Simulation summary

2H-AlN, complex formed by a Zr dopant on an Al site and a Zr dopant on an Al site, charge -1, spin 1/2, about Cs symmetry, nucleus: Al with 4 N at 1.80 to 1.92 Å, 3.2 Å from the atom with the most spin, mean of 2 alike by DD-PBE0 on HSE06 geometries (remark: the isotropic part lacks core polarization) -> isotropic ²⁷Al hyperfine coupling a 22.5 MHz, axial ²⁷Al hyperfine coupling b (A∥ = a + 2b) 1.42 MHz
α-Al$_2$O$_3$, Ta dopant on an Al site, charge -3, spin 1/2, about C1 symmetry, nucleus: Al with 5 O at 1.82 to 2.10 Å, 2.52 Å from the atom with the most spin by PBEsol on HSE06 geometries (remark: this charge is never the stable one; the isotropic part lacks core polarization) -> isotropic ²⁷Al hyperfine coupling a 92.0 MHz, axial ²⁷Al hyperfine coupling b (A∥ = a + 2b) 5.54 MHz